First-principles data

Formula & Space group & Case & Functional & Energy above the competing-phase mixture (RPBE) [meV/atom] \\
\hline
SbTeSe$_4$ & #10 & compare: mixture & RPBE against the same mixture relaxed again & 69 \\
BaCuBi & #194 & compare: mixture & RPBE against the same mixture relaxed again & 21 \\
211 MAX phase Zr$_2$AlC & - & compare: mixture & RPBE against the same mixture relaxed again & 15 \\
Th5OsPt4 & I4/m & compare: mixture & RPBE against the same mixture relaxed again & 0.0 \\